CdIn₂SnO₆ [No. 148] by PET-MAD-S 1.6 (machine-learned potential) => bulk modulus 142 GPa
PtSnSb [No. 31] by PBEsol => bulk modulus 104 GPa
In₂Pd₃Zn [No. 123] by SevenNet-0 (machine-learned potential) => bulk modulus 125 GPa
HfMnRu2 [P4/mmm] by MACE-MPA-0 (machine-learned potential) => bulk modulus 203 GPa
LiBa₂CuP₂ [No. 187] by PBEsol => bulk modulus 53 GPa
VNb₅N₃ [No. 8] by PBEsol => bulk modulus 275 GPa
BaCaZn2Al2 [P-3m1] by HSE06 => bulk modulus 42 GPa
Cu2SnS2Se [Imm2] by PET-OMAD-S (machine-learned potential) => bulk modulus 70 GPa
LiCu₂SbS₄ [No. 82] by PBEsol => bulk modulus 60 GPa
Ba3Pt3Al2ZnIn3 [Cm] by PET-OMat-S (machine-learned potential) => bulk modulus 48 GPa
Lu₃Zr [No. 221] by MACE-MPA-0 (machine-learned potential) => bulk modulus 64 GPa
AgNiZn2 [P4/mmm] by PET-OMat-S (machine-learned potential) => bulk modulus 115 GPa